{"compound": "ordered Mg0.75Zn0.25SiO3", "space_group": "C2, no. 5", "method": "PBE", "computed energy gap [eV]": 4.3}